DFT results

Compound  Symmetry  System  Functional  Remark  Result
chalcopyrite CuAlSe2  I-42d  (110) surface, 8.0 Å film  PBE  -  γ_surf 0.36 J/m²
Li₅NCl₂  R3̄m, #166  (112̄0)-oriented surface, 5.4 Å thick  PBEsol  -  CBM depth below vacuum 1.55 eV
Cs₈N₂BrCl  F4̄3m, #216  -  MACE-MPA-0 (machine-learned potential)  doubtful: the cell and its end members may not have kept one structure  ΔE_mix vs. P4̄3m Cs₄NBr and P4̄3m Cs₄NCl 3.298 meV per atom
Mg₃CdZn₄O₈  P3m1, #156  -  MACE-MPA-0+D3(BJ) (machine-learned potential)  -  Debye temperature from elastic wave velocities 397.1 K